Relaxed structures from a DFT study of O on N's site next to O on N's site in AlN (P63mc)

They can include metastable forms, forms that only their symmetry keeps from distorting, and reference structures, such as a clean host or a free molecule. Many lattices were held, and may come from another functional. Learned potentials proposed many of the starting structures, and made any amorphous part.

A supercell with the defect (36 Al, 34 N and 2 O atoms), relaxed in r2SCAN:
72
Lattice="-7.7678 -2.6908 -4.9789 7.7678 2.6908 -4.9789 4.6607 -8.0725 4.9789" pbc="T T T"
N -1.629 -0.988 -8.063
N 1.543 -0.864 -8.08
Al -0.027 -1.772 -7.472
N -1.546 -4.472 -5.559
N 1.562 -4.485 -5.555
N 4.662 -4.423 -5.642
N -0.01 -1.79 -5.564
N 3.103 -1.784 -5.581
N 4.652 0.912 -5.584
N -3.129 -1.812 -5.546
Al 4.762 -6.216 -5.122
Al 1.595 -6.285 -4.956
Al -3.114 -3.602 -4.979
Al 0.013 -3.586 -4.968
Al 3.116 -3.58 -5.003
Al 1.553 -0.899 -4.985
Al 4.658 -0.887 -4.985
Al 6.219 1.8 -4.965
Al -1.575 -0.937 -4.92
O 5.411 -5.84 -3.487
N -4.66 -6.251 -3.103
N -1.534 -6.266 -3.105
N 1.588 -6.319 -3.052
N -3.11 -3.57 -3.081
N 0.029 -3.601 -3.071
N 3.149 -3.629 -3.097
N 6.281 -3.481 -3.067
N 1.565 -0.92 -3.094
N 4.646 -0.914 -3.085
N 7.791 -0.866 -3.075
N -1.524 -0.915 -3.033
Al 0.003 -7.178 -2.483
Al -3.101 -7.146 -2.54
Al -4.675 -4.452 -2.499
Al -1.542 -4.479 -2.494
Al 1.585 -4.523 -2.485
Al 4.752 -4.432 -2.525
Al 7.792 -4.431 -2.484
Al -3.064 -1.798 -2.474
Al 0.025 -1.81 -2.473
Al 3.114 -1.822 -2.501
Al 9.332 -1.766 -2.477
Al 6.236 -1.731 -2.479
Al 4.614 0.862 -2.476
Al 5.678 -7.257 -2.405
Al 3.097 -7.304 -2.331
N -1.504 -9.893 -0.654
N -0.027 -7.173 -0.573
N 6.218 -7.168 -0.585
N -1.55 -4.462 -0.597
N 1.553 -4.495 -0.585
N 4.676 -4.5 -0.626
N 7.793 -4.493 -0.602
N 10.938 -4.461 -0.562
N 0.007 -1.789 -0.582
N 3.11 -1.812 -0.603
N 2.994 -7.231 -0.427
Al -0.007 -8.961 -0.004
Al -1.561 -6.252 0.008
Al 4.608 -6.31 -0.038
Al 7.764 -6.278 -0.004
Al 0.008 -3.577 0.005
Al 3.11 -3.599 -0.018
Al 6.233 -3.588 -0.019
Al 1.563 -0.895 -0.017
Al 1.508 -6.272 0.055
O 0.223 -8.858 1.846
N 4.668 -6.267 1.889
N 7.762 -6.274 1.889
N 1.566 -6.246 1.944
Al 6.223 -7.19 2.441
Al 3.125 -7.168 2.483

A supercell with the defect (36 Al, 34 N and 2 O atoms), relaxed in HSE06:
72
Lattice="-7.7678 -2.6908 -4.9789 7.7678 2.6908 -4.9789 4.6607 -8.0725 4.9789" pbc="T T T"
N -1.63 -0.991 -8.062
N 1.542 -0.865 -8.079
Al -0.027 -1.776 -7.473
N -1.547 -4.472 -5.558
N 1.562 -4.486 -5.555
N 4.661 -4.424 -5.64
N -0.01 -1.79 -5.565
N 3.102 -1.784 -5.58
N 4.652 0.912 -5.584
N -3.129 -1.811 -5.545
Al 4.762 -6.216 -5.118
Al 1.593 -6.285 -4.956
Al -3.114 -3.601 -4.979
Al 0.013 -3.586 -4.969
Al 3.114 -3.579 -5.003
Al 1.552 -0.898 -4.987
Al 4.658 -0.887 -4.986
Al 6.218 1.799 -4.964
Al -1.574 -0.935 -4.923
O 5.421 -5.833 -3.485
N -4.659 -6.252 -3.103
N -1.535 -6.266 -3.105
N 1.586 -6.319 -3.053
N -3.11 -3.57 -3.081
N 0.029 -3.601 -3.071
N 3.148 -3.63 -3.097
N 6.282 -3.478 -3.066
N 1.565 -0.919 -3.095
N 4.645 -0.914 -3.085
N 7.792 -0.868 -3.076
N -1.522 -0.914 -3.035
Al 0.002 -7.179 -2.483
Al -3.101 -7.145 -2.538
Al -4.675 -4.453 -2.5
Al -1.543 -4.479 -2.495
Al 1.585 -4.523 -2.485
Al 4.753 -4.429 -2.526
Al 7.791 -4.432 -2.486
Al -3.062 -1.798 -2.475
Al 0.025 -1.81 -2.474
Al 3.113 -1.822 -2.502
Al 9.333 -1.767 -2.477
Al 6.236 -1.729 -2.479
Al 4.613 0.862 -2.477
Al 5.679 -7.257 -2.409
Al 3.099 -7.303 -2.34
N -1.505 -9.894 -0.652
N -0.027 -7.173 -0.572
N 6.214 -7.166 -0.586
N -1.551 -4.463 -0.597
N 1.553 -4.495 -0.586
N 4.676 -4.502 -0.626
N 7.792 -4.493 -0.603
N 10.937 -4.462 -0.56
N 0.007 -1.79 -0.582
N 3.11 -1.812 -0.603
N 3 -7.227 -0.431
Al -0.008 -8.96 -0.003
Al -1.561 -6.253 0.009
Al 4.609 -6.307 -0.027
Al 7.762 -6.278 -0.005
Al 0.008 -3.578 0.004
Al 3.11 -3.599 -0.019
Al 6.233 -3.588 -0.02
Al 1.562 -0.897 -0.016
Al 1.51 -6.272 0.053
O 0.226 -8.859 1.846
N 4.668 -6.267 1.894
N 7.761 -6.275 1.889
N 1.566 -6.247 1.944
Al 6.224 -7.19 2.443
Al 3.125 -7.169 2.485

A supercell with the defect (36 Al, 34 N and 2 O atoms), relaxed in PBEsol:
72
Lattice="-7.7678 -2.6908 -4.9789 7.7678 2.6908 -4.9789 4.6607 -8.0725 4.9789" pbc="T T T"
N -1.618 -0.969 -8.055
N 1.548 -0.862 -8.079
Al -0.021 -1.77 -7.473
N -1.547 -4.469 -5.555
N 1.558 -4.486 -5.556
N 4.656 -4.426 -5.645
N -0.01 -1.788 -5.566
N 3.103 -1.784 -5.579
N 4.656 0.912 -5.577
N -3.135 -1.807 -5.539
Al 4.755 -6.222 -5.13
Al 1.589 -6.285 -4.958
Al -3.115 -3.601 -4.977
Al 0.012 -3.583 -4.968
Al 3.113 -3.581 -5.003
Al 1.553 -0.899 -4.988
Al 4.659 -0.888 -4.982
Al 6.221 1.802 -4.962
Al -1.576 -0.934 -4.927
O 5.46 -5.825 -3.515
N -4.664 -6.254 -3.104
N -1.534 -6.267 -3.104
N 1.581 -6.316 -3.054
N -3.109 -3.575 -3.078
N 0.027 -3.6 -3.069
N 3.147 -3.63 -3.097
N 6.271 -3.477 -3.058
N 1.564 -0.922 -3.097
N 4.646 -0.905 -3.081
N 7.791 -0.864 -3.075
N -1.527 -0.915 -3.036
Al 0.001 -7.178 -2.478
Al -3.103 -7.147 -2.543
Al -4.673 -4.458 -2.499
Al -1.543 -4.482 -2.492
Al 1.582 -4.521 -2.487
Al 4.742 -4.451 -2.522
Al 7.78 -4.436 -2.485
Al -3.061 -1.805 -2.469
Al 0.023 -1.81 -2.474
Al 3.115 -1.822 -2.502
Al 9.329 -1.77 -2.478
Al 6.234 -1.725 -2.475
Al 4.618 0.873 -2.471
Al 3.112 -7.269 -2.35
Al 5.735 -7.237 -2.421
N -1.509 -9.903 -0.66
N -0.029 -7.176 -0.566
N 6.222 -7.166 -0.586
N -1.552 -4.468 -0.593
N 1.551 -4.497 -0.587
N 4.676 -4.499 -0.619
N 7.791 -4.493 -0.602
N 10.931 -4.463 -0.565
N 0.005 -1.792 -0.581
N 3.11 -1.813 -0.603
N 3.006 -7.225 -0.439
Al -0.022 -8.964 0.004
Al -1.568 -6.26 0.017
Al 4.613 -6.306 -0.035
Al 7.767 -6.276 0
Al 0.006 -3.581 0.005
Al 3.109 -3.601 -0.02
Al 6.232 -3.586 -0.02
Al 1.562 -0.901 -0.019
Al 1.509 -6.274 0.05
O 0.196 -8.885 1.869
N 1.56 -6.254 1.942
N 4.667 -6.269 1.89
N 7.763 -6.272 1.892
Al 6.224 -7.193 2.437
Al 3.121 -7.171 2.48

A supercell with the defect (36 Al, 34 N and 2 O atoms), relaxed in RPBE:
72
Lattice="-7.7678 -2.6908 -4.9789 7.7678 2.6908 -4.9789 4.6607 -8.0725 4.9789" pbc="T T T"
N -1.62 -0.972 -8.058
N 1.551 -0.86 -8.08
Al -0.02 -1.767 -7.474
N -1.547 -4.469 -5.556
N 1.559 -4.486 -5.555
N 4.655 -4.423 -5.648
N -0.01 -1.788 -5.566
N 3.103 -1.784 -5.579
N 4.656 0.912 -5.578
N -3.134 -1.809 -5.54
Al 4.754 -6.221 -5.136
Al 1.591 -6.285 -4.957
Al -3.115 -3.602 -4.978
Al 0.012 -3.584 -4.968
Al 3.113 -3.581 -5.004
Al 1.553 -0.898 -4.988
Al 4.659 -0.887 -4.982
Al 6.221 1.802 -4.963
Al -1.575 -0.935 -4.926
O 5.438 -5.83 -3.51
N -4.663 -6.254 -3.104
N -1.531 -6.267 -3.105
N 1.59 -6.317 -3.053
N -3.108 -3.576 -3.078
N 0.028 -3.601 -3.069
N 3.146 -3.63 -3.097
N 6.272 -3.477 -3.058
N 1.564 -0.922 -3.097
N 4.646 -0.906 -3.082
N 7.792 -0.863 -3.074
N -1.526 -0.915 -3.035
Al 0.005 -7.177 -2.479
Al -3.101 -7.146 -2.546
Al -4.673 -4.457 -2.499
Al -1.542 -4.482 -2.493
Al 1.583 -4.522 -2.487
Al 4.74 -4.446 -2.52
Al 7.781 -4.435 -2.483
Al -3.062 -1.806 -2.469
Al 0.024 -1.81 -2.474
Al 3.114 -1.822 -2.503
Al 9.33 -1.769 -2.477
Al 6.235 -1.724 -2.475
Al 4.618 0.872 -2.471
Al 5.718 -7.243 -2.414
Al 3.118 -7.275 -2.345
N -1.508 -9.902 -0.661
N -0.03 -7.176 -0.567
N 6.225 -7.165 -0.584
N -1.551 -4.466 -0.593
N 1.551 -4.496 -0.586
N 4.676 -4.5 -0.619
N 7.792 -4.492 -0.601
N 10.932 -4.463 -0.565
N 0.006 -1.791 -0.581
N 3.111 -1.814 -0.603
N 3.002 -7.226 -0.434
Al -0.02 -8.965 0.001
Al -1.568 -6.259 0.015
Al 4.612 -6.309 -0.039
Al 7.769 -6.276 0
Al 0.006 -3.58 0.005
Al 3.108 -3.601 -0.02
Al 6.234 -3.586 -0.021
Al 1.563 -0.9 -0.019
Al 1.507 -6.273 0.052
O 0.192 -8.887 1.87
N 1.56 -6.252 1.944
N 4.667 -6.269 1.888
N 7.764 -6.271 1.892
Al 6.224 -7.192 2.435
Al 3.122 -7.171 2.479
